DFT results

glassy InGaZnO$_4$, Ga atom (bonded to 5 O; to 4 O without the defect; 2.59 Å from the defect) at an O vacancy holding one H (charge -1; as H on metal; the missing O was bonded to 1 In, 1 Ga and 1 Zn; nearest metals In at 1.5 Å, Ga at 1.6 Å, Ga at 2.6 Å, Ga at 3.5 Å and Ga at 3.6 Å) by LAK on r2SCAN geometries (remark: such values missed their lab check; a learned potential made the glass; the structure isn't a minimum in HSE06; metals trap two of the electrons, and in HSE06 such forms are almost never as stable as charge +1) -> quadrupole interaction constant C_Q of the ⁷¹Ga nucleus 30.5 MHz
Ru(0001), with a quarter layer of O in hcp hollows (2×2), C atom (bonded to 2 H, N and C; C-N 1.48 Å, C-C 1.54 Å) of intact adsorbed trimethyl(pyrrolidino)silane, coverage 0.99 per nm² by PBEsol ΔSCF on r2SCAN+rVV10 geometries (remark: its lab check passed, but had no case like this; the hole is probably overscreened in this small cell) -> C 1s core-level binding energy (CLBE, Fermi-level reference, aligned to one measured peak) 285.44 eV
α-cristobalite SiO2(101) with 4.9 single silanols per nm², reaction O-SiMe3* + SiH2Cl2 → O-SiH2Cl* + SiMe3Cl (inhibitor's displacement; following O-H* + SiMe3(NMe2) → O-SiMe3* + HNMe2; the grafted Si is bonded to one O of the surface), 1.63 nm² cell by rev-vdW-DF2//r2SCAN+rVV10 (remark: not checked against measurements) -> activation energy with respect to the adsorbed reactant 2.14 eV, apparent activation energy (TS relative to the separated reactants) 1.74 eV, maximum uphill energy along the full pathway through desorption, from any state to any later one 2.14 eV